{"formula": "Si2CO6", "sg": "No. 5", "xc": "GGA-PBEsol", "a-axis lattice constant [Å]": 7.562, "b-axis lattice constant [Å]": 4.834, "length of lattice vector c [Å]": 5.084, "density ρ [g cm⁻³]": 2.935, "mean nearest-neighbor separation [Å]": 1.486, "β (conventional cell) [degrees]": 91.12}
{"formula": "HfNbCN", "sg": "No. 160", "case": "biaxial ε_∥ = +3%, (0001) plane", "xc": "GGA-PBEsol", "a-axis lattice constant [Å]": 3.259, "length of lattice vector c [Å]": 15.22, "density ρ [g cm⁻³]": 10.58, "mean nearest-neighbor separation [Å]": 2.257, "shortest C nearest-neighbour distance [Å]": 2.238, "maximum first-shell bond length around carbon [Å]": 2.273}
{"formula": "cubic Sr2NiWO6", "sg": "Fm-3m", "case": "at 2 GPa", "xc": "GGA-PBE", "a-axis lattice constant [Å]": 7.921, "density ρ [g cm⁻³]": 6.866, "mean nearest-neighbor separation [Å]": 2.113, "mean bond length between the Ni site and its 6 nearest neighbours [Å]": 2.032, "experimental value": "Sr2NiWO6 (tetragonal double perovskite, I4/m): density 6.97 g/cm³ (powder, nanostructure, 292 K, X-ray density, nanocrystalline, 49 nm crystallites, XRD Rietveld refinement)"}
{"formula": "ordered GaTe0.5Se0.5", "sg": "No. 156", "case": "biaxial ε_∥ = +0.8%, (0001) plane", "xc": "PBE+D3(BJ)", "a-axis lattice constant [Å]": 3.970, "length of lattice vector c [Å]": 16.06, "density ρ [g cm⁻³]": 5.244, "mean nearest-neighbor separation [Å]": 2.522, "shortest Se nearest-neighbour distance [Å]": 2.537, "maximum first-shell bond length around selenium [Å]": 2.538}
{"formula": "TlGaSSe", "sg": "P3m1", "case": "+0.75% biaxial strain in the (0001) plane", "xc": "PBE+D3(BJ)", "a-axis lattice constant [Å]": 3.895, "length of lattice vector c [Å]": 16.01, "density ρ [g cm⁻³]": 6.082, "mean nearest-neighbor separation [Å]": 2.550, "shortest S nearest-neighbour distance [Å]": 2.442, "maximum first-shell bond length around sulfur [Å]": 2.592}
{"formula": "PtHgO2", "sg": "No. 14", "case": "uniaxially strained by +1% along [010]", "xc": "GGA-PBEsol", "a-axis lattice constant [Å]": 4.974, "b-axis lattice constant [Å]": 4.508, "length of lattice vector c [Å]": 5.404, "density ρ [g cm⁻³]": 11.91, "mean nearest-neighbor separation [Å]": 2.032, "shortest O nearest-neighbour distance [Å]": 1.994}
{"formula": "MgFeO3", "sg": "No. 148", "xc": "GGA-PBEsol", "a-axis lattice constant [Å]": 4.918, "length of lattice vector c [Å]": 13.59, "density ρ [g cm⁻³]": 4.485, "mean nearest-neighbor separation [Å]": 1.905}
{"formula": "InGaPAs", "sg": "No. 6", "case": "biaxial ε_∥ = +1.5%, (100) plane", "xc": "GGA-PBEsol", "a-axis lattice constant [Å]": 7.038, "b-axis lattice constant [Å]": 4.127, "length of lattice vector c [Å]": 7.189, "density ρ [g cm⁻³]": 4.926, "mean nearest-neighbor separation [Å]": 2.460, "shortest In nearest-neighbour distance [Å]": 2.547}